First-principles data

When amorphous Y0.8Si0.2O1.6 on GaN is calculated with dielectric-dependent PBE0 (remark: a learned potential made the glass), the calculated gate dielectric bandgap is 6.271 eV.